Simulation summary

We ran r²SCAN+D3(BJ) on S(i)^{0} in TaHf4S6Te4 in P-3m1, no. 164 (45-atom host supercell) and found that its largest shift of a host atom is 0.360 Å.

When H(i)^{0} in TaZrCN in R3m, no. 160 (28-atom host supercell) is calculated with GGA-PBE, the largest shift of a host atom is 0.144 Å.

We ran PBE+D3(BJ) on a neutral Cu interstitial in HfSSe in P3m1 (27-atom cell) and found that its largest shift of a host atom is 0.129 Å.

When Cs(i)^{0} in CsB3C5 in Amm2, no. 38 (36-atom host supercell) is calculated with GGA-PBEsol, the largest shift of a host atom is 1.183 Å.

When B(i)^{0} in Ti3ZrSi4 in Pm, no. 6 (32-atom host supercell) is calculated with GGA-PBE, the largest shift of a host atom is 0.243 Å.

We ran r²SCAN on a neutral As vacancy in chalcopyrite BeSnAs2 in I-42d (32-atom cell) and found that its largest shift of a host atom is 0.482 Å.

When H(i)^{0} in AgLiCl2 in Pmn2_1, no. 31 (biaxial ε∥ = +0.5% on (001), 32 atoms/cell) is calculated with GGA-PBE, the largest shift of a host atom is 0.500 Å.

We ran GGA-PBE on a neutral Ni interstitial in Ni in I4/mmm (under +1.5% of biaxial strain in the (001) plane, 27-atom cell) and found that its largest shift of a host atom is 0.352 Å.

When Ti(i)^{0} in Mo3Ti3C2P4 in P-3m1, no. 164 (48-atom host supercell) is calculated with r²SCAN, the largest shift of a host atom is 1.800 Å.

When Lu(i)^{0} in Ta2LuYO8 in P2, no. 3 (24-atom host supercell) is calculated with GGA-PBE, the largest shift of a host atom is 0.495 Å.

When a neutral H interstitial in matlockite-type BaFCl in P4/nmm (24-atom cell) is calculated with GGA-PBE, the largest shift of a host atom is 0.092 Å.

When H(i)^{0} in VSeTe in P-6m2, no. 187 (24-atom host supercell) is calculated with PBE+D3(BJ), the largest shift of a host atom is 0.142 Å.

When a neutral F interstitial in Al2PSb in R3m (28-atom cell) is calculated with GGA-PBEsol, the largest shift of a host atom is 0.344 Å.

When Ge(i)^{0} in GeBi4Te7 in P-3m1, no. 164 (36-atom host supercell) is calculated with rev-vdW-DF2, the largest shift of a host atom is 0.379 Å.

We ran GGA-PBEsol on H(i)^{0} in Li3SbS3 in R-3, no. 148 (28-atom host supercell) and found that its largest shift of a host atom is 0.429 Å.

We ran r²SCAN on a neutral In interstitial in In2AlP3 in P3m1 (24-atom cell) and found that its largest shift of a host atom is 2.633 Å.

We ran PBE+D3(BJ) on a neutral Se interstitial in W3S4Se2 in P3m1 (36-atom cell) and found that its largest shift of a host atom is 1.704 Å.

When O(i)^{0} in IrBa2O4 in I4/mmm, no. 139 (35-atom host supercell) is calculated with r²SCAN, the largest shift of a host atom is 0.304 Å.

We ran GGA-PBE on H(i)^{0} in InCuSe2 in P3m1, no. 156 (36-atom host supercell) and found that its largest shift of a host atom is 0.315 Å.

We ran GGA-PBE on a neutral H interstitial in MnP-type WP in Pnma (32-atom cell) and found that its largest shift of a host atom is 0.057 Å.

We ran GGA-PBEsol on a neutral Cu interstitial in 2H-CuInO2 in P63/mmc (32-atom cell) and found that its largest shift of a host atom is 0.327 Å.

We ran r²SCAN on Pt(Fe)^{0} (site 3 of 6) in Pt2CoFe9 in P2/m, no. 10 (24-atom host supercell) and found that its largest shift of a host atom is 0.075 Å.

We ran r²SCAN on a neutral H interstitial in TiSb2 in I4/mcm (24-atom cell) and found that its largest shift of a host atom is 0.170 Å.

When He(i)^{0} in OsTiP in P31m, no. 157 (27-atom host supercell) is calculated with r²SCAN, the largest shift of a host atom is 0.351 Å.

We ran GGA-PBE on O(i)^{0} in Ga2BiYO6 in R3, no. 146 (30-atom host supercell) and found that its largest shift of a host atom is 0.574 Å.

When H(i)^{0} in ZnMg3O4 in Pm-3m, no. 221 (32-atom host supercell) is calculated with GGA-PBE, the largest shift of a host atom is 0.308 Å.

When a neutral Y interstitial in hcp Y in P63/mmc (36-atom cell) is calculated with GGA-PBEsol, the largest shift of a host atom is 0.395 Å.

We ran GGA-PBE on Li(i)^{0} in MnO in R-3m, no. 166 (28-atom host supercell) and found that its largest shift of a host atom is 0.436 Å.

We ran GGA-PBE on H(i)^{0} in GaTi6BSb in P-6, no. 174 (27-atom host supercell) and found that its largest shift of a host atom is 0.094 Å.

When a neutral H interstitial in GaAl3O6 in R3 (40-atom cell) is calculated with GGA-PBE, the largest shift of a host atom is 0.235 Å.

When Al(i)^{0} in Al2GaAsSb2 in P1, no. 1 (24-atom host supercell) is calculated with GGA-PBE, the largest shift of a host atom is 2.497 Å.

We ran r²SCAN on Al(i)^{0} in AlGaN2 in Cm, no. 8 (36-atom host supercell) and found that its largest shift of a host atom is 1.153 Å.